Calculated properties

Compound & Space group & System & Theory & Remark & Result \\
\hline
AuAg$_{2}$Zn & P4/mmm, No. 123 & on the lattice of AuCu2Zn & hybrid DFT (HSE06) & - & lowest optical phonon at the zone centre (negative if imaginary) 127.1 cm⁻¹ \\
In2Al2NP3 & Amm2 & -4.5% biaxial strain in the (001) plane, other dimensions held & DFT-PBEsol & - & energy relative to the unstrained cell 53.88 meV/atom; mean in-plane stress, positive in tension -10.65 GPa \\
SnC7Si4 & P1 & - & hybrid DFT (HSE06) & doubtful & computed band gap 0.29 eV \\
TaZrCrMo$_{3}$ & R3m, No. 160 & on the lattice of HfZrCrMo3 & DFT-PBEsol & without LO-TO splitting & top optical phonon 345 cm⁻¹ \\
L10 VPt & - & - & hybrid DFT (HSE06) & - & computed band gap 0.00 eV \\
Ba$_{2}$GeO$_{4}$ & I4/mmm, No. 139 & +2% uniaxial strain along [001] & HISS & - & lowest optical phonon at the zone centre (negative if imaginary) 105.7 cm⁻¹ \\
1T-NbTe2 & P-3m1 & -1.5% uniaxial strain along [1-100], other dimensions held & SCAN & - & density of states within about 0.2 eV of the Fermi level 0.630 states/eV per atom; mean Fermi velocity 4.630 10⁵ m/s \\
Mg$_{2}$Sc$_{6}$BO & Fm$\bar{3}$m, No. 225 & - & hybrid DFT (HSE06) & doubtful: the average over energy may be far from the value at the Fermi level itself, and can even change the other way & density of states within about 0.2 eV of the Fermi level 0.753 states/eV per atom \\